Simulation summary

MgPd/β-Ga$_{2}$O$_{3}$($\bar{2}$01) metal-semiconductor junction; r2SCAN meta-GGA; areal energy density of the interface: -0.40 J/m²
LaGa$_{2}$(10$\bar{1}$1) on MgSiAs$_{2}$(100); r2SCAN+rVV10; shortest film–substrate distance: 2.42 Å; interface dipole potential step ΔV: -0.80 eV
Bi$_{3}$Co electrode on amorphous HfO$_{2}$; r2SCAN meta-GGA (remark: a learned potential made the glass); Φ$_{m}$,vac (separated metal slab): 4.070 eV; unrelaxed W$_{sep}$: 0.200 J/m²
Pt(111)/CeO$_{2}$(111) interface; r2SCAN+rVV10; interfacial spacing d: 2.05 Å
junction between MgZnO (Mg fraction 0.25) and Mg$_{0.125}$Cd$_{0.125}$Zn$_{0.75}$O, (10$\bar{1}$0) orientation, at the in-plane lattice constant of GaN; HSE06 with spin–orbit coupling (remark: this method failed a lab check: barrier for holes); valence band offset (Mg$_{0.25}$Zn$_{0.75}$O relative to Mg$_{0.125}$Cd$_{0.125}$Zn$_{0.75}$O): -0.185 eV
vertical HfS$_{2}$/In2Se3-up heterostructure of monolayers; r2SCAN+rVV10 with HSE06 band edges; conduction band offset (HfS$_{2}$ relative to In$_{2}$Se$_{3}$-up): 0.540 eV
rhombohedral Ga$_{2}$O$_{3}$(0001) on Au(111); r2SCAN+rVV10 (remark: this method missed its lab check); electronic contribution to the film's out-of-plane dielectric constant: 3.95
N substituting for Si at the CoSi$_{2}$(110)/Si(110) interface, 1.59×10¹⁴ atoms/cm²; r2SCAN meta-GGA (remark: another sort of site lies lower; a lone dopant may differ; an idealized interface; this method failed its lab check); change in electron barrier height upon doping: 0.06 eV
Si in place of Ga at the interface of Au(001) on GaAs(001), 1.56×10¹⁴ per cm²; r2SCAN meta-GGA (remark: a lone dopant may differ; an idealized interface; this method failed its lab check on Si and Ge); change in electron barrier height upon doping: -0.14 eV
Lu$_{3}$Si$_{5}$/Si(110) metal-semiconductor junction, with Ge segregation; r2SCAN meta-GGA; areal energy density of the interface: 0.72 J/m²
Cu$_{3}$TaTe$_{4}$(110) on Y$_{3}$Al$_{5}$O$_{12}$(110); r2SCAN+rVV10; shortest film–substrate distance: 1.89 Å
MgS0.8125Se0.0625Te0.125/Al0.25Ga0.75As on GaAs(110); HSE06 with spin–orbit coupling (remark: this method failed a lab check: barrier for electrons); conduction band offset (Al$_{0.25}$Ga$_{0.75}$As relative to MgS$_{0.8125}$Se$_{0.0625}$Te$_{0.125}$): -0.249 eV
Zr$_{3}$Ni electrode on amorphous ZrO$_{2}$; r2SCAN with HSE06 band edges (remark: a learned potential made the glass; doubtful); hole Schottky barrier: 4.234 eV
cubic ZrO$_{2}$(111) on Ba$_{2}$Bi$_{2}$O$_{5}$(100); r2SCAN+rVV10; ideal work of separation (W$_{sep}$): 1.02 J/m²; shortest film–substrate distance: 2.00 Å; interface dipole potential step ΔV: 1.35 eV
FeCo(110) on rhombohedral MoS$_{2}$(0001); r2SCAN+rVV10; shortest film–substrate distance: 2.23 Å; interface dipole potential step ΔV: 0.18 eV
BiOF(001) on rhombohedral MoS$_{2}$(0001); r2SCAN+rVV10; ideal work of separation (W$_{sep}$): 0.37 J/m²; shortest film–substrate distance: 3.06 Å; interface dipole potential step ΔV: 0.14 eV